compound; symmetry; functional; remark; top optical phonon [cm-1]
ZrTiI4; Cm; MACE-MPA-0+D3(BJ) (machine-learned potential); without LO-TO splitting; 218
tetragonal Mn2Co4Ga2C; I4/mmm, tetragonal; GGA-PBEsol; without LO-TO splitting; 679
GeSeTe; Pmm2; LDA; without LO-TO splitting; 290
Sc5Co4Sn; P4/mmm; GGA-PBEsol; without LO-TO splitting; 312